First-principles data

DFT-r2SCAN predicts that substitutional Cl on the Br site (Cl_Br) in AuSe6Br2 in P-1 (site fraction 1/6) (remark: doubtful: the average over energy may be far from the value at the Fermi level itself, and can even change the other way) has a density of states within about 0.4 eV of the Fermi energy of 0.290 states/eV per atom.